According to DD-PBE0 on HSE06 geometries, substitutional vanadium on the Zr site in monoclinic zirconium(IV) oxide [#14] (charge -1, spin 1, about C1 symmetry, nucleus: O with 1 V at 2.02 Å and 2 Zr at 2.03 to 2.13 Å, 2.02 Å from the atom with the most spin) has an isotropic ¹⁷O hyperfine coupling a of 1.06 MHz, an axial ¹⁷O hyperfine coupling b (A∥ = a + 2b) of -1.16 MHz, a quadrupole coupling eQVzz/h of ¹⁷O of -1.27 MHz and a net spin on the atom (in its Voronoi cell) of 0.013 electrons.
According to HSE06 hybrid DFT, a complex of substitutional Lu on the Hf site and the Cu interstitial in monoclinic hafnium(IV) oxide [#14] (charge -1, spin 1/2, about C1 symmetry, nucleus: O with 1 Cu at 1.96 Å, 2 Hf at 2.07 to 2.11 Å and 1 Lu at 2.22 Å, 1.96 Å from the atom with the most spin) (remark: this charge is never the stable one) has an isotropic ¹⁷O hyperfine coupling a of -27.3 MHz, an axial ¹⁷O hyperfine coupling b (A∥ = a + 2b) of -12.2 MHz, a quadrupole coupling eQVzz/h of ¹⁷O of -2.33 MHz, a field-gradient asymmetry η of 0.61, a net spin on the atom (in its Voronoi cell) of 0.073 electrons and a net s spin on the atom (in its PAW sphere) of 0.003 electrons.